DFT results

## SnTiSiO6 (P1, no. 1)
GGA-PBE results
mixing energy relative to SnSi2O6 and SnTi2O6 in the C2 structure: -0.824 meV atom⁻¹